{"compound": "orthorhombic Sr2In3", "space_group": "Fdd2", "system": "neutral In vacancy (10-fold site), supercell size: 30 atoms, chemical potential limit: In-rich", "method": "r2SCAN+SOC", "remark": "doubtful: it includes the strain energy of another functional's geometry", "energy of formation [eV]": 1.01}
{"compound": "orthorhombic Sc5Co2As", "space_group": "Fmmm", "system": "neutral As-on-Co antisite, 32-site supercell, all Δμ = 0 relative to the elemental phases", "method": "WC", "remark": "doubtful: it includes the strain energy of another functional's geometry", "energy of formation [eV]": -2.42}
{"compound": "triclinic FeVP2O8F2", "space_group": "P-1", "system": "neutral F vacancy, 28-site supercell, all Δμ = 0 relative to the elemental phases", "method": "PBEsol", "energy of formation [eV]": 3.39}
{"compound": "trigonal HgZn2SSe2", "space_group": "P3m1", "system": "neutral S-on-Se antisite (next to 3 Hg and 1 Zn), 24-site supercell, all Δμ = 0 relative to the elemental phases", "method": "r²SCAN", "energy of formation [eV]": -0.19}
{"compound": "rhombohedral Ga4Al3P4As3", "space_group": "R3m", "system": "neutral As-on-Ga antisite (site 3 of 4), 42-site supercell, all Δμ = 0 relative to the elemental phases", "method": "PET-OMat-S (machine-learned potential)", "energy of formation [eV]": 2.17}
{"compound": "rhombohedral Y8PtGe3Te4", "space_group": "R-3m", "system": "neutral Te vacancy (site 2 of 2), 32-site supercell, all Δμ = 0 relative to the elemental phases", "method": "r2SCAN+SOC", "remark": "doubtful: it includes the strain energy of another functional's geometry", "energy of formation [eV]": 4.14}
{"compound": "NbW7", "space_group": "R-3m", "system": "neutral Nb vacancy, 32-atom cell, Nb-rich", "method": "PBEsol", "energy of formation [eV]": 3.99}
{"compound": "monoclinic La4BiAsSe2", "space_group": "P2/m", "system": "neutral Se vacancy (site 1 of 2), 32-site supercell, all Δμ = 0 relative to the elemental phases", "method": "r²SCAN", "energy of formation [eV]": 5.05}
{"compound": "monoclinic CdSnZn2O4", "space_group": "Pm", "system": "neutral Zn-on-Sn antisite, 32-site supercell, all Δμ = 0 relative to the elemental phases", "method": "HSE06+D3(BJ)", "remark": "doubtful: it includes the strain energy of another functional's geometry", "energy of formation [eV]": 0.80}
{"compound": "tetragonal Fe5Co2Ni", "space_group": "I4/mmm", "system": "neutral Ni-on-Co antisite, 32-site supercell, all Δμ = 0 relative to the elemental phases", "method": "MACE-MPA-0 (machine-learned potential)", "energy of formation [eV]": 0.25}
{"compound": "monoclinic LaAu6", "space_group": "C2/c", "system": "neutral La vacancy, supercell size: 28 atoms, chemical potential limit: Au-rich", "method": "HSE06", "remark": "doubtful: it includes the strain energy of another functional's geometry", "energy of formation [eV]": 1.09}
{"compound": "tetragonal Ba6Bi3O2", "space_group": "I4/mmm", "system": "neutral O vacancy, 33-site supercell, all Δμ = 0 relative to the elemental phases", "method": "MACE-MPA-0 (machine-learned potential)", "energy of formation [eV]": 4.27}
{"compound": "rhombohedral InGa3Al4P8", "space_group": "R3m", "system": "neutral Ga-on-Al antisite (site 2 of 4), 48-site supercell, all Δμ = 0 relative to the elemental phases", "method": "LDA", "remark": "doubtful: it includes the strain energy of another functional's geometry", "energy of formation [eV]": 0.43}
{"compound": "rhombohedral Mo2Cr3Fe", "space_group": "R-3m", "system": "neutral Cr-on-Fe antisite, 24-site supercell, all Δμ = 0 relative to the elemental phases", "method": "PBEsol", "energy of formation [eV]": 0.39}
{"compound": "CaAu10Ag2", "space_group": "P-1", "system": "neutral Ag interstitial, 26-atom cell, from the pure elements", "method": "SOGGA11", "remark": "doubtful: it includes the strain energy of another functional's geometry", "energy of formation [eV]": 0.65}
{"compound": "monoclinic Hf5C3Si2", "space_group": "C2/m", "system": "neutral C vacancy (site 2 of 2), 30-site supercell, all Δμ = 0 relative to the elemental phases", "method": "PBEsol", "energy of formation [eV]": 3.34}
{"compound": "tetragonal Zr4RuPd", "space_group": "P4/mmm", "system": "neutral Pd-on-Ru antisite, 24-site supercell, all Δμ = 0 relative to the elemental phases", "method": "HSE06", "remark": "doubtful: it includes the strain energy of another functional's geometry", "energy of formation [eV]": -0.04}
{"compound": "monoclinic Sr2ZnGa2", "space_group": "C2/m", "system": "neutral Zn vacancy, 30-site supercell, all Δμ = 0 relative to the elemental phases", "method": "r²SCAN", "energy of formation [eV]": 1.00}
{"compound": "tetragonal Pt4InP", "space_group": "P4/mmm", "system": "neutral Pt-on-In antisite, 24-site supercell, all Δμ = 0 relative to the elemental phases", "method": "PBEsol", "energy of formation [eV]": 1.93}
{"compound": "cubic YIrZn4", "space_group": "F-43m", "system": "neutral Zn vacancy, 24-site supercell, all Δμ = 0 relative to the elemental phases", "method": "MACE-MPA-0 (machine-learned potential)", "energy of formation [eV]": 0.66}
{"compound": "Sn3Ge12Si", "space_group": "P3m1", "system": "neutral Sn vacancy (site 3 of 3), 48-atom cell, from the pure elements", "method": "r2SCAN+D3(BJ)-ATM", "energy of formation [eV]": 2.15}
{"compound": "hexagonal CaYPd4Ga2", "space_group": "P-6m2", "system": "neutral Ga vacancy, 32-site supercell, all Δμ = 0 relative to the elemental phases", "method": "SevenNet-l3i5 (machine-learned potential)", "energy of formation [eV]": 1.82}
{"compound": "tetragonal Li2MnSnSe4", "space_group": "I-4", "system": "neutral Se vacancy, 32-site supercell, all Δμ = 0 relative to the elemental phases", "method": "r2SCAN+rVV10", "remark": "doubtful: it includes the strain energy of another functional's geometry", "energy of formation [eV]": 2.20}
{"compound": "MgHf4InN2", "space_group": "P-6m2", "system": "neutral N vacancy, 32-atom cell, from the pure elements", "method": "SevenNet-l3i5 (machine-learned potential)", "energy of formation [eV]": 3.47}